{"compound": "vacuum-separated Hf0.5Zr0.5O2 (001) slab containing 6 cation planes and constructed from the non-centrosymmetric orthorhombic structure (space group Pca2_1)", "system": "polar axis c, Hf and Zr in alternate planes, 1×2 cell, with 2 × (OH⁻ added on the positive face and H⁺ added on the negative face), doped with 2 In for Hf and 1 O vacancy per 53 Å² cell, dopants in the outermost cation layer at the polarization's positive face", "method": "r2SCAN on r2SCAN+rVV10 geometries", "remark": "the same calculation in r2SCAN+rVV10 missed its lab check; includes a lasting rearrangement of the host; includes a rearrangement of a face with the dopants in the middle", "segregation energy from the film's middle (negative if favorable) [eV per In]": -0.196}